Formula  Symmetry  System  Functional  Result
NbV  Cmmm  +2.25% shear strain between [100] and [001]  MACE-MPA-0 (machine-learned potential)  lowest optical phonon at the zone centre (negative if imaginary) 165.8 cm⁻¹
LaRhSi3  I4mm  -  PET-MAD-S 1.6 (machine-learned potential)  volume 17.8 Å³ per atom